Computed values

We ran r2SCAN on orthorhombic silicon carbide (Pmm2) (-1.2% (010) biaxial strain) and found that its DOS within ~0.2 eV of EF is 0.139 states/eV per atom and its average in-plane stress (σxx + σyy)/2 (tensile > 0) is -5.083 GPa. We ran PBE+D3(BJ) on trigonal Hf1 S3 Se1 Ta1 (P3m1) (-2.25% [1-100] uniaxial strain) and found that its DOS within ~0.2 eV of EF is 0.352 states/eV per atom, its energy difference ΔE with respect to the unstrained lattice is 4.482 meV atom⁻¹ and its uniaxial stress σ (positive in tension) is -3.196 GPa. When rhombohedral C1 Hf1 N3 Ti3 (R3m) (+2% (0001) biaxial strain) is calculated with LAK, the DOS within ~0.2 eV of EF is 0.352 states/eV per atom. We ran SCAN on cubic Mo3Ag intermetallic (Pm-3n) and found that its DOS within ~0.2 eV of EF is 0.694 states/eV per atom. We ran PBE on Cr3Co3Ir2 (P-6m2) and found that its DOS within ~0.2 eV of EF is 1.019 states/eV per atom. We ran r2SCAN on rhombohedral SrNb3C6 (strontium niobium carbide) (R3m) and found that its DOS within ~0.2 eV of EF is 0.375 states/eV per atom. When tetragonal Ge1 Sb1 Sc1 Se2 Te2 (I-4m2) (-2.4% [001] uniaxial strain) is calculated with PBE (remark: doubtful), the DOS within ~0.2 eV of EF is 0.143 states/eV per atom. When a two-dimensional crystal of HfNbSe4 (hafnium niobium selenide) (in-plane uniaxial ε = +1%, ⊥ shortest lattice translation) is calculated with PBEsol+SOC, the DOS within ~0.2 eV of EF is 0.432 states/eV per atom.